First-principles data

Task: estimate the derived from the RPA on a second structure type (on r2SCAN's orbitals) result for BiCuCa (space group F4̄3m).
Answer: abs(ΔE_RPA) vs. the ZrBeSi-type phase 23 meV/atom